First-principles data

DFT (r2SCAN) run on RuY2F2 (I4/mmm) finished: yttrium 4d occupation number per atom = 1.6, yttrium 4d band centre (filled states only, Fermi level at zero) = -2.63 eV, ruthenium 4d occupation number per atom = 7.6, ruthenium 4d band centre (filled states only, Fermi level at zero) = -1.45 eV, fluorine 2p occupation number per atom = 5.6, fluorine 2p band centre (filled states only, Fermi level at zero) = -7.57 eV
r2SCAN+U run on CeFr2F6 (P-3m1) finished: first-neighbor distance r(Ce–F) = 2.17 angstrom, first-neighbor distance r(Fr–F) = 3.14 angstrom
DFT (r2SCAN) run on TiIrZn (P-3m1), 193Ir Mössbauer spectrum finished: Ir isomer shift relative to Ir metal = 1.49 mm/s
DFT (r2SCAN) run on Zn2PdMn (Fm-3m) finished: ħω_p = 7.12 eV, Fermi velocity vF (rms) = 9.26 ×10⁵ m/s, product of electrical resistivity ρ and carrier mean free path λ = 9.45 ×10⁻¹⁶ Ω m², spin polarization of the current = 50 %